Compound & Symmetry & Case & Functional & Result \\
\hline
triclinic C$_{13}$H$_{10}$CrO$_{5}$S & P$\bar{1}$, no. 2 & - & r2SCAN+rVV10 & formation energy from the elements -0.3 eV/atom \\
tetragonal Cu$_{2}$AuSnSe$_{4}$ & I$\bar{4}$2m, no. 121 & - & r²SCAN & V$_{zz}$ at the Se nucleus 21.6 ×10²¹ V/m²; EFG asymmetry parameter η at the Se site 0.41 \\
monoclinic LiFe(CO$_{3}$)(SO$_{4}$) & P2$_{1}$, no. 4 & - & r2SCAN+U & m$_{e}$* (DOS) 22 m0; effective density of states at the conduction band edge at 300 K 2.5e+21 per cm³; energy of the next same-spin conduction band above the lowest conduction band 0.02 eV; effective hole mass for density of states calculations 28 m0; effective valence band density of states (300 K) 3.6e+21 per cm³; splitting between the top valence band and the next same-spin band 0.00 eV \\
monoclinic LaZnB$_{5}$O$_{10}$ & P2$_{1}$/c, no. 14 & - & r²SCAN & B 2p orbital occupancy per atom 1.1; centre of gravity of the occupied B 2p states with respect to the top of the valence band -5.18 eV; O 2p orbital occupancy per atom 4.9; centre of gravity of the occupied O 2p states with respect to the top of the valence band -3.01 eV \\
BaCrF4 & C2/m & - & r2SCAN+U & distance between the nearest chromium and fluorine atoms 1.96 Å; distance between the nearest barium and fluorine atoms 2.64 Å \\
YIrAs & I41md & - & r²SCAN & Y 4d partial density of states at the Fermi level per eV per Y atom 0.42; Ir 5d partial density of states at the Fermi level per eV per Ir atom 0.42; As 4s partial density of states at the Fermi level per eV per As atom 0.022; As 4p partial density of states at the Fermi level per eV per As atom 0.25 \\
monoclinic CdSnSbAs & Cc, no. 9 & - & GW (G0W0@HSE06) & calculated electronic band gap 0.2 eV \\
MgInSn3 & Ama2 & - & r²SCAN & ρλ figure of merit along the worst transport axis 67.7 ×10⁻¹⁶ Ω m² \\
cubic Co$_{3}$Ir & Pm$\bar{3}$m, no. 221 & 193Ir Mössbauer effect & r²SCAN & isomer shift at Ir nuclei with respect to a metallic Ir absorber 0.67 mm/s; Ir quadrupole splitting 0.00 mm/s \\
orthorhombic NaGaOSe & Pmc2$_{1}$, no. 26 & - & HSE06 & calculated electronic band gap 3.3 eV \\
rhombohedral AgInF$_{6}$ & R$\bar{3}$, no. 148 & - & r²SCAN & average net Bader charge per Ag atom 1.65 e; average net Bader charge per In atom 2.23 e; average net Bader charge per F atom -0.65 e \\
tetragonal Ba$_{2}$MgPd$_{3}$Sb$_{4}$ & P$\bar{4}$m2, no. 115 & - & r2SCAN+rVV10 & Mg quadrupolar coupling magnitude 0.943 MHz; Mg NQR frequency ν$_{NQR}$ (highest line) 0.283 MHz \\